Sc₂CoCuSn₂ (Pmc2₁)
functional: r2SCAN
maximum atomic magnetic moment μ_max: 1.49 μ_B
saturation magnetisation μ_0M_s: 0.00 T
absolute value of the spin polarization at EF: 0.00 %
energy gain of the FM state over the most stable alternative spin configuration: -59 meV per magnetic atom